Simulation summary

compound	case	functional	remark	result
amorphous SiO2 surface bearing 4.1 OH groups per nm²	reaction O-H* + SiCl4 → O-SiCl3* + HCl, 1.45 nm² cell	HSE06-D3(BJ)//r²SCAN+rVV10	r2SCAN+rVV10 missed its lab check on barriers; one patch of a glass that a learned potential made; the adsorbed and transition states count from slightly different forms of the surface; the slab has a lower form	Ea from the adsorbed state 1.26 eV
clean Si(001)-2×1	reaction SiH3CH3(g) → SiH2CH3* + H* (dissociative adsorption) at facing atoms of two dimer rows (bare Si and bare Si), 2.36 nm² cell	rev-vdW-DF2//r²SCAN+rVV10	r2SCAN+rVV10 missed its lab check on barriers; a lower path may exist; a state with two lone dangling bonds may have a lower, spin-polarized form	activation barrier from the adsorbed state 0.04 eV; TS energy vs. separated reactants -0.51 eV; reverse reaction barrier 1.20 eV; energetic span of the reaction path (largest rise from any state to a later one) 0.04 eV
clean silicon (001) surface with a 2×1 reconstruction	reaction SiH4(g) → SiH3* + H* (dissociative adsorption; SiH3 goes to the Ge atom and H to the Si atom) at neighbouring atoms of two dimers in one row (bare Si and bare Ge), 2.36 nm² cell	r²SCAN+rVV10	this method missed its lab check on barriers; a state with two lone dangling bonds may have a lower, spin-polarized form	activation barrier from the adsorbed state 0.51 eV; TS energy vs. separated reactants 0.09 eV; reverse reaction barrier 1.91 eV; energetic span of the reaction path (largest rise from any state to a later one) 0.51 eV
Mo(110) with 3.6 F per nm² on its terrace	etch step *MoOF + *F → MoOF2(g) (the Mo is an adatom, and takes F from the terrace), 1.12 nm² cell	r²SCAN+rVV10	not checked against measurements; a higher saddle may lie on the way; a lower path may exist	activation energy Ea 0.84 eV; ETS − E_products(ads) 0.04 eV